Computed values

## WNb3Ta4Si16 in P222, (311) surface
r2SCAN meta-GGA results
specific surface energy: 1.88 J/m²

## Be2SiS2Cl4 in Ibam, (100) surface
r2SCAN meta-GGA results
specific surface energy: 0.02 J/m²

## HfPb in P4/nmm, (001) surface
GGA-PBEsol results
specific surface energy: 0.14 J/m²

## Co2Ti2GeTe in Pmc21, (010) surface
r2SCAN meta-GGA results
specific surface energy: 1.20 J/m²